When the (110) surface of CsCl-type CsH in Pm-3m (10.9 Å film) is calculated with r2SCAN, the E_vac − E_CBM is 0.4 eV.